Simulation summary

formula & space group & method & result \\
\hline
AlSbO3 & R-3 & HSE06+D3 & mean atomic volume 13.3 Å³ per atom \\
ZrTa2C3 & C2/m & DFT-PBEsol & ρ_calc 11.82 g/cm3; formation energy with respect to competing phases -1 meV/atom; total DOS at the Fermi energy 0.27 per eV per atom \\
NiPt₅V₂ & P4/mmm & DFT-r2SCAN & bulk modulus 243 GPa \\
Al₂CaLi₂MgN₄ & P2₁ & DFT-HSE06 & computed bandgap energy 4.37 eV \\
H₄HgRb₂ & P2₁/m & DFT-r2SCAN & mean atomic volume 23.2 Å³ per atom \\
(010)-oriented InO₅V₂ surface & Cmcm & DFT-r2SCAN & electron work function 4.66 eV \\
MnO₆Ti₂ & Pnnm & DFT-r2SCAN & computed bandgap energy 1.63 eV \\
BeCu₁₂Hg₅S₆Se₁₈Sn₆ & P1 & r2SCANh & magnetization M 0.00 μ_B/atom \\